First-principles data

[r²SCAN + T-matrix and Boltzmann transport] bixbyite In2O3 (space group Ia-3), N on O's site, charge +3, 2 unpaired electrons, N relaxed off the site, no free-carrier scattering, 1e20 defects/cm³ (remark: this method missed its lab check on dopants that give free carriers; the defect's scattering is probably a little low; leaves out scattering by the defect's spin or reorientation; rough, as an atom is too loosely held to be harmonic): mean phonon-defect scattering rate (0.5 THz) = 0.63 ns⁻¹, mean phonon-defect scattering rate (1 THz) = 18 ns⁻¹, mean phonon-defect scattering rate (1.5 THz) = 140 ns⁻¹, mean phonon-defect scattering rate (2 THz) = 79 ns⁻¹, mean phonon-defect scattering rate (3 THz) = 110 ns⁻¹, mean phonon-defect scattering rate (4 THz) = 110 ns⁻¹
[r²SCAN] amorphous In-Ga-Zn oxide (In:Ga:Zn = 3:1:1), Zn atom (bonded to 4 O; 3.96 Å from the defect) at interstitial H (charge -1; as H on metal; nearest metals Zn at 1.6 Å, Zn at 1.7 Å, In at 2.6 Å, In at 2.7 Å and In at 3.5 Å) (remark: such values missed their lab check; a learned potential made the glass; usually not the lowest form at this charge; includes a lasting rearrangement of the glass): quadrupole coupling C_Q of ⁶⁷Zn = 14.4 MHz, field-gradient asymmetry η = 0.48
[scalar-relativistic r²SCAN] isolated neutral Ge–Xe atom pair, lowest state found, positive when the dipole vector (− to +) points toward Xe: dipole moment (1.3 Å apart) = 3.50 D, dipole moment (1.4 Å apart) = 3.70 D, dipole moment (1.5 Å apart) = 3.86 D, dipole moment (1.6 Å apart) = 3.97 D, dipole moment (1.8 Å apart) = 3.98 D, dipole moment (2 Å apart) = 3.78 D
[HSE06 on r²SCAN geometries] a-InGaZnO4 at a low density of 5.24 g/cm³, O atom (bonded to 1 In, 1 Ga and 2 Zn; 3.40 Å from the defect) at interstitial H (charge -1; as a hydroxyl; nearest metals Zn at 2.5 Å, In at 2.7 Å, Zn at 2.7 Å, Ga at 3.0 Å and Zn at 3.2 Å) (remark: such values missed their lab check; a learned potential made the glass; metals trap two of the electrons, and in HSE06 such forms are almost never as stable as charge +1; includes a lasting rearrangement of the glass): quadrupole coupling C_Q of ¹⁷O = 2.25 MHz
[rev-vdW-DF2] reaction Co(acac)2* + H* → Co(acac)* + Hacac* on Co/Si-terminated CoSi(100), Hacac: acetylacetone (enol), acac: acetylacetonate (remark: DFT didn't follow the whole path): Co-O distance in the transition state (breaking bond) = 3.34 Å, O-H distance in the transition state (forming bond) = 1.36 Å, magnitude of the transition state's imaginary frequency (rigid slab) = 1042 cm-1, net Bader charge on the adsorbate in the transition state = -0.85 e, zero-point correction to the forward barrier = -0.13 eV
[GGA-PBEsol] wurtzite Al0.67Sc0.33N with Ti on 6.25% of the cation sites and compensating vacancies on 2.08% of the cation sites, stress-free, one quasi-random Al28Sc16Ti3N48 cell (remark: the same calculation in r2SCAN+rVV10 missed its lab check): optical permittivity perpendicular to c = 5.78, optical permittivity along c = 6.22
[r²SCAN] MoSi2 (moly disilicide) (space group #139), free-standing (110) nanofilm (thickness 0.68 nm), slab of 3 atomic layers, ordered Cl adlayer (5.6 atoms/nm²) on the top surface: density of states at the Fermi level (per atom of the conductor) = 0.699 states/(eV atom)
[LC-ωPBE-D3(BJ)/SMD//B3LYP-D4] hydrolysis of the Si–N linkage of the Si(OH)2-NH moiety in a ring-shaped silicon nitride model cluster, Si(OH)2NH(SiH2NH), in water with H3O⁺ acting as the acid, associative pathway, 3 additional explicit waters, etchant concentration 1 mol/L (remark: this method missed its lab check; in ωB97M-V/SMD it lies below a neighboring minimum, so is no barrier from that side): Gibbs energy of the second transition state relative to the separated reactants (Si-N breaks and H transfer, 25 °C) = -29.5 kJ/mol
[DD-r²SCAN] HfZrO4 (hafnium zirconate) (space group #7), Hf-site Ga (Ga_Hf), μ_tot(q = -1) = 0 μB, μ_tot(q = -2) = 1 μB (remark: one charge is never the lowest (negative U); such values missed their lab check): vertical photoionization energy (electron release from charge -2) = 1.94 eV
[r²SCAN ΔSCF on r²SCAN+rVV10 geometries] dried amorphous SiO2, with strained, exposed Si and 1.4 free OH per nm², N atom (in C6H18MoN3; bonded to 2 C and Mo; one of 3 alike) of reacted Mo(NMe2)4 (split into C6H18MoN3 (on O) and C2H6N (on Si)), coverage 0.69 per nm² (remark: not checked against measurements; one small patch, and a learned potential made the glass; the surface is metastable, as it has a lower form; other products may be lower): core-level N 1s binding-energy shift (relative to N bonded to 2 C and Mo in gaseous Mo(NMe2)4) = 0.19 eV, initial-state part of the N 1s shift (relative to N bonded to 2 C and Mo in gaseous Mo(NMe2)4) = 0.96 eV, final-state (screening) part of the N 1s shift (relative to N bonded to 2 C and Mo in gaseous Mo(NMe2)4) = -0.77 eV
[transition-state theory on rev-vdW-DF2//r²SCAN+rVV10] a-HfO2 (6.7 OH/nm²), reaction O-H* + Hf(NMe2)4 → O-Hf(NMe2)3* + HNMe2 (Hf(NMe2)4 = tetrakis(dimethylamido)hafnium), 10 Pa gas pressure, 1.19 nm² cell (remark: this method missed its lab check on sticking probabilities; a lower path may exist; includes a rearrangement of the surface; one patch of a glass that a learned potential made; with estimated vibrations): Arrhenius activation energy of the reaction from the adsorbed state (250 °C) = 0.12 eV, log10 of the rate constant of the reaction from the adsorbed state in s⁻¹ (250 °C) = 10.9
[HSE06-D3(BJ)//r²SCAN+rVV10 with a ωB97M-V cluster correction] Si(111), with one H on each top Si atom, etch step (*Si)GeI3 + HF(g) → *SiH + GeI3F(g) (HF breaking the last Ge-Si back bond), 1.15 nm² cell (remark: not checked against measurements): adsorption energy before reaction (negative if bound) = -0.21 eV, reaction energy (from the separated reactants to the separated products) = 0.50 eV, reaction energy (from the separated reactants to the adsorbed products, before desorption) = 0.01 eV, desorption energy of the gaseous product = 0.50 eV
[RPBE//r²SCAN+rVV10] Co bulk (space group P63/mmc), etch reaction Co(s) + 4 CO(g) → Co(CO)4(g) (remark: only r2SCAN+rVV10 has a lab check's verdict): overall reaction energy per atom removed = -2.11 eV
[optB88-vdW//rev-vdW-DF2] Co(iPr-dad)2 adsorbed on Al/Co-terminated CoAl(110), iPr-dad: 1,4-diisopropyl-1,4-diazabutadiene (remark: the same calculation in rev-vdW-DF2 missed its lab check): adsorption energy (negative if bound) = -2.07 eV, formation energy (against Co(s), CH4(g), NH3(g) and H2(g)) = 13.56 eV
[rev-vdW-DF2] AlMe2Cl on clean Ru(10-10), intact molecule, surface coverage 1.09 nm^-2 (remark: at best metastable, as a reacted form is lower in r2SCAN+rVV10): shortest bond from adsorbate Al to surface Ru = 2.49 Å
[HSE] C (carbon) (space group #227), F at a substitutional site (F_C), most favourable atomic arrangement for each defect charge: transition level above valence band (0/-1) = 3.51 eV, pressure coefficient of the transition level's height above the valence band (0/-1) = 2 meV/GPa, pressure coefficient of the transition level's depth below the conduction band (0/-1) = 4 meV/GPa
[scalar-relativistic ωB97M-V] isolated neutral Rb–Hg atom pair, head-on impact, CM-frame energies, lowest electronic state obtained (remark: not checked against measurements): distance of closest approach (at 1000 eV) = 0.719 Å, distance of closest approach (at 3000 eV) = 0.523 Å
[PBEsol on r²SCAN geometries] Nb (space group Im-3m), dissolved Al (remark: the same calculation in r2SCAN missed its lab check on differences between solutes): equilibrium activation energy of diffusion by vacancies, from its most stable site = 3.34 eV
[ωB97M-V//PBE0-D3(BJ)] gas-phase reaction HfCl2(OiPr)2 → HfCl2(OiPr) + OiPr (remark: not checked against measurements): bond dissociation enthalpy at 298 K = 511.7 kJ/mol, Gibbs energy of reaction at 298 K and 1 bar = 456 kJ/mol, Gibbs energy of reaction at 500 K and 1 bar = 416 kJ/mol, Gibbs energy of reaction at 700 K and 1 bar = 376 kJ/mol
[r²SCAN] H_i in a-In-Ga-Zn-O (In:Ga:Zn = 1:1:2), N = 162 atoms, sample 6, EF − E_CBM = 0, with respect to ½H2 (remark: a learned potential made the glass; the activation energy is too high, to judge by measurements): lowest formation energy plus long-range migration barrier (charge +1) = 0.09 eV
[GGA-PBEsol] monoclinic (P21/c) ZrO2 with Si on 6.25% of the cation sites, clamped to the polar phase's (001) plane at -1% biaxial strain, in its own lowest orientation, one quasi-random Zr30Si2O64 cell (remark: not checked against measurements; the monoclinic phase is strongly distorted): mean static permittivity (at fixed strain) = 19.7, static permittivity normal to the film (at fixed strain, with its long axis along the film's normal and its twofold axis in the film's plane) = 17.8, mean optical permittivity = 5.17, lowest principal static permittivity (at fixed strain) = 17.4, middle principal static permittivity (at fixed strain) = 18.8, highest principal static permittivity (at fixed strain) = 22.7
[r²SCAN with spin–orbit coupling] stage-1 LiC6 (remark: not checked against measurements): ballistic conductance per area (across the (0001) plane) = 0.313 ×10¹⁵ S/m², ballistic conductance per area (across the (10-10) plane) = 0.712 ×10¹⁵ S/m², ballistic conductance per area (across the (11-20) plane) = 0.705 ×10¹⁵ S/m², ballistic conductance per area (across the (10-11) plane) = 0.543 ×10¹⁵ S/m², ballistic conductance per area (mean over all planes) = 0.594 ×10¹⁵ S/m²
[CCSD(T)//PBE0-D3(BJ)] gas-phase reaction NbCl5(NMe3) → NbCl5 + NMe3 (remark: not checked against measurements): bond dissociation enthalpy at 298 K = 102.2 kJ/mol
[GGA-PBEsol] RuAl (space group Pm-3m), (6 -1 1) surface, unreconstructed, vicinal to Al-ended (100), third lowest-energy edge termination in PBEsol at midway chemical potentials, whose least coordinated atom is Al with 7 neighbours, with 1 fewer Al atom per period than the crystal and its terraces would have (remark: not checked against measurements): work function = 3.85 eV
[ωB97X-D3(BJ)] gaseous Rh(MeCp)(C2H4), name: (ethylene)(methylcyclopentadienyl)rhodium: Hirshfeld charge on the Rh atom = 0.30 e, Hirshfeld charge on the methylcyclopentadienyl ligand = -0.08 e, Hirshfeld charge on the ethylene ligand = -0.22 e
[transition-state theory on r²SCAN+rVV10] amorphous phase of TiO2, reaction Ti-O + H2 → Ti-H + H-O of one molecule with one Ti-O bond, at one Ti–O–Ti linkage of 146°, 1.82 Å breaking bond selected for a low-energy final state, target Ti bonded to 5 O, leaving O to 2 Ti (remark: not checked against measurements; a learned potential made the glass; other bonds change too; may be several orders of magnitude too high; the search is unsure in glasses with a metal; reducing the cations instead may be far more favourable; the attacked bond doesn't fully break; no tunnelling or back reaction): log10 of the rate constant in s⁻¹ (once the molecule is beside the bond, 25 °C) = 1.7, log10 of the rate per bond in s⁻¹ (in equilibrium with the gas at 1 bar, 25 °C) = -19.0
[rev-vdW-DF2] unmodified molybdenum (110), ordered monolayer of the carboxylic acid C13H23F3O2 (R-COOH → RCOO* + ½ H2, R = 12,12,12-trifluorododecyl), grafting density 4.77 molecules/nm², 1 per simulation cell (remark: not checked against measurements; a carboxylate has bent over, and binds through its carbon too): reaction energy per molecule (from the uncoated surface and the gas, negative if favourable) = -3.26 eV, reaction energy per area (from the uncoated surface and the gas, negative if favourable) = -15.5 eV/nm²
[HSE06 ΔSCF] Al2O3/SiO2/Si(001), mean line of the regular Si atoms inside the amorphous SiO2 on the channel's upper face in a stack (remark: one small model of the interface; the frozen core made Si's shifts 12% too large in test molecules; includes this model's interface dipole): core-level Si 2p binding-energy shift (relative to the mean line inside the Si) = 3.85 eV
[RPBE//rev-vdW-DF2] dissociation of adsorbed TiI2 into adsorbed TiI and adsorbed I on the Si-terminated (021) surface of C49-TiSi2 (indexed with a < c < b) (remark: this method puts whole depositions too far uphill): reaction energy (each species adsorbed separately) = -0.21 eV
[HISS] missing O atom near the interface of amorphous HfO2 with amorphous InGaZnO4, 0.5 Å into the amorphous InGaZnO4 from interface 2, total charge 0, reaction: the O vacancy + H2 → 2 H on its cations (remark: one path at one site in one model; the H2 is bound to the site; the reactants have a lower arrangement; not checked against measurements): energy of the initial state relative to the neutral site alone and H2 in the gas = 1.26 eV
[r²SCAN ΔSCF on r²SCAN+rVV10 geometries] a-Al2O3 (7.2 OH/nm²), surface Al atom (bonded to 5 O, and to F of the adsorbate; 1.9 Å below the adsorbate-free surface's top heavy atom) beside intact adsorbed HfF4, 0.90 nm⁻² coverage (remark: its lab check passed, but had no case like this; one small patch, and a learned potential made the glass; the surface is metastable, as it has a lower form; its calibration, in a metal, may not carry over; a bond of the surface opens): core-level Al 2p3/2 binding energy (from the vacuum level of the adsorbate-free surface, calibrated to one measured line) = 79.86 eV
[ωB97X-D3(BJ)] gaseous GeCl2(NH2)2, name: diaminodichlorogermane: zero-point energy = 1.512 eV